Calculated properties

transition-state theory on r²SCAN+rVV10 predicts that H2 adsorbed on a full inhibitor layer of acetic acid (bound by AcOH + OH* → C2H3O2* + H2O; 4.5 per nm²) on hydroxylated monoclinic ZrO₂(-111) facet bearing 4.5 bridging OH groups per square nanometer (1.33 nm² cell, gas at 10 Pa) (remark: this method missed its lab check on layers' densities and losses) has a log10(equilibrium coverage) of the molecularly adsorbed species at 250 °C, as a fraction of sites and with reactions neglected of -7.5.
harmonic transition-state theory on RPBE//rev-vdW-DF2 gives the surface reaction Ta(CH₃)₃Cl* + AlH(CH₃)₂Cl* ⟶ Ta(CH₃)₄Cl* + AlH(CH₃)Cl* on the Al-terminated Al₃Ta(110) slab (remark: close to its periodic image, so may depend on the cell's size) a log10 of the forward reaction rate per site in s⁻¹ at unit coverages and 200 °C of -14.2, a log10 of the forward reaction rate per site in s⁻¹ at unit coverages and 300 °C of -9.8, a log10 of the forward reaction rate per site in s⁻¹ at unit coverages and 400 °C of -6.7 and a 300 °C reverse rate constant per site at unit coverages, log10(k/s⁻¹) of 1.3.